First-principles data

Crystal & Symmetry & Functional & Remark & Pugh's ratio B/G & P-wave velocity V$_{P}$ [km/s] & Transverse elastic wave velocity v$_{t}$ [km/s] & Average sound velocity [km/s] & Characteristic Debye temperature Θ [K] & Amorphous limit of the lattice thermal conductivity [W/mK] \\
\hline
Ir$_{3}$Y$_{2}$Ge & P6$_{3}$/mmc, hexagonal & DFT-r2SCAN & metallic, and in good metals electrons carry most of the heat & 2.25 & 4.72 & 2.50 & 2.79 & 318 & 0.79 \\
IrNiP & F$\bar{4}$3m, cubic & DFT-r2SCAN & metallic, and in good metals electrons carry most of the heat & 3.66 & 5.35 & 2.39 & 2.70 & 342 & 1.0 \\